Q: What does r²SCAN ΔSCF on r²SCAN+rVV10 geometries give for a surface Hf atom (bonded to 6 O, and to O of the adsorbate; 1.9 Å below the adsorbate-free surface's top heavy atom) beside intact adsorbed HCOOH on hydroxylated m-HfO$_{2}$($\bar{1}$11) surface with terminal OH, bridging OH and H$_{2}$O coverages of 2.3, 2.3 and 2.3 nm⁻² (adsorbed at an areal density of 0.76/nm²) (remark: its lab check passed, but had no case like this; at best metastable, as a reacted form is lower; less sure for a transition metal in a compound)?
A: The ΔBE(Hf 4f7/2) vs. the substrate peak is 0.32 eV, the initial-state part of BE(Hf 4f7/2) − BE(substrate Hf 4f7/2) is 0.18 eV and the core-hole screening contribution to the Hf 4f7/2 BE shift relative to the substrate signal is 0.14 eV.

Q: What does r²SCAN+rVV10 on rescaled r²SCAN geometries give for one phosphorus atom captured by a single vacancy in platinum (space group Fm$\bar{3}$m, cubic) (equilibrated vacancies, P_P2 = 1 bar, provided no compound phase forms) (remark: not checked against measurements; run without spin, though r2SCAN would give the crystal moments; beyond the dilute limit, so only a formal value)?
A: The base-10 logarithm of the solid solubility of phosphorus at 100 °C in atoms per matrix atom is 10.9, the base-10 logarithm of the solid solubility of phosphorus at 400 °C in atoms per matrix atom is 4.6 and the base-10 logarithm of the solid solubility of phosphorus at 800 °C in atoms per matrix atom is 1.7.

Task: estimate the r²SCAN on r²SCAN+rVV10 geometries result for a C atom (in C6H16NSi; bonded to H, N and 2 C; one of 2 alike) of the adsorbed product of the step SiH3* → SiH2* + H* (earlier: SiH3(NiPr2) dissociates at its bond to NiPr2) on bare α-Al2O3(0001) (coverage 0.73 per nm²) (remark: the product may have lower forms).
Answer: ground-state q$_{Bader}$(C) 0.34 e, C Bader charge (core-hole state, incl. hole charge) -0.76 e, number of electrons gained by the adsorbate on core-hole formation from Bader analysis, which overestimates the charge transfer 0.12 and range (max − min) of C 1s shifts over like atoms in the initial-state approximation 0.14 eV

Task: estimate the RPBE//rev-vdW-DF2 result for the reaction CH2CH* → CH2C* + H* on Ir(100) (remark: not checked against measurements).
Answer: reaction energy for separately adsorbed reactants and products -0.25 eV

Q: What does r2SCAN meta-GGA give for Be substituting for Ga at the Ga core of an intrinsic (vacancy-type) Frank partial in gallium arsenide (space group F$\bar{4}$3m, cubic) (Burgers vector b = 1/3⟨111⟩, dislocation line ∥ ⟨110⟩, stacking fault plane (111), most stable core found, defect spacing along the line 16.0 Å) (remark: this method missed its lab check in Si; includes the potential of a charged line, which depends on the cell)?
A: The binding energy to the dislocation in charge state -1 (positive = attractive) is 0.13 eV.

Task: estimate the harmonic transition-state theory on optB88-vdW//rev-vdW-DF2 result for the Si$_{3}$H$_{8}$* → SiH$_{3}$SiH$_{2}$SiH$_{2}$* + H* step on Si-terminated Mo$_{3}$Si(110) at a N(CH$_{3}$)$_{2}$ precoverage of 3.7 nm⁻² (periodic surface cell of 1.35 square nanometres) (remark: the same calculation in rev-vdW-DF2 missed its lab check on clean surfaces' barriers; the layer rearranges into a higher form than its reference, and a lower one may exist; the search may have missed a lower arrangement of the layer).
Answer: log10 of the backward rate constant in site⁻¹ s⁻¹ at 300 °C and unit coverages 8.5 and log10 γ (reaction probability per gas-phase collision with the surface, no blocking by the layer, 300 °C) 0.0

Q: What does optB86b-vdW on r²SCAN geometries give for the germanium interstitial in divanadium nitride (space group P$\bar{3}$1m, trigonal) (remark: not checked against measurements)?
A: The Ge defect formation energy (reference: elemental bulk Ge) is 4.70 eV.

Q: What does r²SCAN on r²SCAN+rVV10 geometries give for a C atom (bonded to H, 2 C and Hf; one of 5 alike) of intact adsorbed HfCp(NMe2)3 on NiSi(010) (clean surface, Pnma indexing, b = shortest axis) (adsorbed at an areal density of 0.44/nm²) (remark: the thin slab distorts; the surface is metastable, as it has a lower form)?
A: The ground-state q$_{Bader}$(C) is -0.17 e and the range (max − min) of C 1s shifts over like atoms in the initial-state approximation is 0.13 eV.

Task: estimate the PBEsol on r²SCAN geometries result for the Os vacancy at the I2 stacking fault on (0001) in Os (space group P63/mmc) (remark: not checked against measurements; the reference site may not be converged).
Answer: segregation energy at the site closest to the fault plane (negative = bound) -0.301 eV

Task: estimate the HSE06 hybrid DFT result for Ru_W with adjacent adsorbed H in monolayer 2H-WSe$_{2}$ without substrate (remark: the same atoms are lower as another defect; not checked against measurements).
Answer: pair binding energy for neutral pair from neutral constituents (isolated defects minus complex) 1.38 eV

Q: What does LAK on r²SCAN geometries give for an O atom (bonded to 2 In and 2 Zn; 3.00 Å from the defect) (the lower in coupling of 2 such) at an O vacancy holding one H (charge +1; as H on metal; the missing O was bonded to 2 In and 2 Zn; nearest metals In at 1.9 Å, Zn at 2.0 Å, Zn at 2.2 Å, In at 3.0 Å and Ga at 3.0 Å) in amorphous oxide with a metal composition of In:Ga:Zn = 1:1:4 (remark: such values missed their lab check; a learned potential made the glass)?
A: The nuclear quadrupole coupling constant C_Q of ¹⁷O is -3.94 MHz.

Task: estimate the rev-vdW-DF2 result for PtF6 adsorbed on Si-terminated PtSi(011) (axes b < a < c) precovered with 3.8 N(CH3)2 per nm² (periodic surface cell of 1.58 square nanometres) (remark: this method missed its lab check on clean surfaces; includes a transfer of charge that depends on the cell, and is probably overstated; an adsorbed state may be short-lived; only a state on top of the layer, and a chemisorbed one may have been missed).
Answer: chemisorption or physisorption energy (negative if bound) -3.67 eV

Task: estimate the r2SCAN meta-GGA result for the hafnium-magnesium pair (Hf$_{Al}$–Mg$_{Al}$) in aluminum nitride (lowest-energy structure taken separately for each charge) (remark: not checked against measurements).
Answer: Ω$_{rel}$ for q = -1 with E$_{F}$ at the valence-band maximum 14.1 Å^3, relaxation volume at charge -1, Fermi level at the bottom of the conduction band 7.3 Å^3, dE_f/dε_∥ ((001) biaxial strain, tension positive, charge state -1, E$_{F}$ = E$_{VBM}$) -427 meV/%, strain derivative of the defect formation energy for uniaxial stress along [100] (tensile strain positive), charge state -1, E$_{F}$ at the VBM, minimum over defect orientations -154 meV/% and formation energy change per unit tensile strain under [100] uniaxial stress, highest value over orientations, q = -1, E$_{F}$ at the valence band maximum -148 meV/%

Q: What does DD-PBE0 on HSE06 geometries give for Os on Si's site in 4H-SiC (space group P63mc) (4H polytype, charge -1, spin 1/2, on the hexagonal site of Si, about Cs symmetry, nucleus: C with 4 Si at 1.88 to 1.90 Å, 4.77 Å from the atom with the most spin)?
A: The ¹³C Fermi contact term a is 14.9 MHz, the dipolar part of the ¹³C hyperfine interaction, (A∥ − A$_{iso}$)/2 is 0.67 MHz and the N↑ − N↓ in the atom's Voronoi cell is 0.008 electrons.

Task: estimate the GGA-PBEsol result for the band of the Ga-O stretch of O bonded to Ga and Si (mixed with the Si-O stretch of O bonded to Ga and Si; one mode per cell) at the reacting site before the step O-H* + O-SiH3* → (O)2SiH2* + H2 (earlier: SiH3(NiPr2) binds at O-H and loses NiPr2 as HNiPr2) on amorphous InGaZnO$_{4}$ surface model (OH coverage = 6.9 nm⁻²) (slab model with a cell area of 1.2 nm²) (remark: such values missed their lab check in r2SCAN+rVV10; one small patch, and a learned potential made the glass).
Answer: harmonic wavenumber 504 cm-1

Task: estimate the RPBE on r²SCAN+rVV10 geometries result for a zero-bias MIM junction of FE Hf$_{0.5}$Zr$_{0.5}$O$_{2}$(001) (Pca2_1) with Mo(110) on both sides (8 cation monolayers, chemically ordered alloy, epitaxially strained bcc Mo, ideal abrupt monodomain, nonpolar reference cubic fluorite, Pt substituted for the electrode metal in the plane next to the film at the top interface) (remark: not checked against measurements; an electrode reconstructed; such voltages were far off in lab checks, mostly with the wrong sign).
Answer: internal bias voltage at zero displacement field (top minus bottom electron barrier height) 0.92 V